Calculated properties

At the PBEsol level, the (110) facet of Ti4CO (I41md, #109) (7.4-Å-thick slab) shows a density of states within about 0.2 eV of the Fermi level of 1.254 states/eV per atom. At the MACE-MPA-0 (machine-learned potential) level, PdIn2 (Fm-3m, #225) shows a bulk modulus of 67 GPa.